formula; system; method; remark; Mo 3d5/2 BE (vs. EF, one-point calibration to experiment) [eV]; Mo 3d5/2 BE shift from the substrate signal [eV]
adsorbate-free Mo(110); "surface Mo atom (bonded to 10 Mo, and to O of the adsorbate; level with the adsorbate-free surface's top heavy atom; one of 2 alike) beside reacted SO2 (split into 2 × O (on Mo) and S (on Mo)), adsorbed at a surface density of 0.89 × 10¹⁴ per cm²"; PBEsol ΔSCF on r2SCAN+rVV10 geometries; other products may be lower; 227.84; -0.05